r²SCAN gives MgRhZn2 in I4/mmm a number of electrons in occupied 4d states per Rh atom of 8.9, a centroid of the occupied Rh 4d PDOS (E_F = 0) of -2.25 eV, a number of electrons in occupied 3d states per Zn atom of 10 and a centroid of the occupied Zn 3d PDOS (E_F = 0) of -7.39 eV.
r²SCAN gives Ru4AuAl5 in P4/mmm a number of electrons in occupied 4d states per Ru atom of 7.6, a centroid of the occupied Ru 4d PDOS (E_F = 0) of -2.20 eV, a number of electrons in occupied 5d states per Au atom of 9.6, a centroid of the occupied Au 5d PDOS (E_F = 0) of -5.94 eV, a number of electrons in occupied 3p states per Al atom of 2.0 and a centroid of the occupied Al 3p PDOS (E_F = 0) of -4.03 eV.
r²SCAN predicts that Al2Am6SiS14 in P3 has a number of electrons in occupied 3p states per Al atom of 1.6, a number of electrons in occupied 6d states per Am atom of 1.9, a number of electrons in occupied 5f states per Am atom of 6.4, a barycentre of the filled part of the Am 5f band referenced to the valence band edge E_v of -0.88 eV, a number of electrons in occupied 3p states per Si atom of 2.1 and a number of electrons in occupied 3p states per S atom of 4.6.
r²SCAN gives Sr3Ge2Si2 in C2/m a number of electrons in occupied 4s states per Ge atom of 1.6, a centroid of the occupied Ge 4s PDOS (E_F = 0) of -8.32 eV, a number of electrons in occupied 4p states per Ge atom of 3.5, a centroid of the occupied Ge 4p PDOS (E_F = 0) of -2.19 eV, a number of electrons in occupied 3p states per Si atom of 3.3 and a centroid of the occupied Si 3p PDOS (E_F = 0) of -2.98 eV.